Computed values

[MS0] Fe7Sn (#139), on the lattice of Fe7Ge: density of states within about 0.2 eV of the Fermi level = 0.554 states/eV per atom, spin polarisation near the Fermi level = -11.93 %, largest spin moment on one atom = 2.673 μB
[WC] Ne (Im-3m): electron effective mass = 0.78 electron masses; vs measured: Ne (solid, Fm-3m): electron mass 0.5 m_e (from Wannier series of methyl iodide impurity, impurity absorption spectra)
[r2SCAN] CuY2PSe2 (#119): density = 4.230 g/cm³, mean distance to the nearest neighbour = 2.601 Å, lattice constant a = 4.385 Å, lattice constant c = 17.57 Å, mean distance from the Y site to its 4 nearest neighbours = 2.720 Å
[rev-vdW-DF2] TeI4 (I41/amd), +2.25% uniaxial strain along [001], other dimensions held: electron effective mass = 1.10 electron masses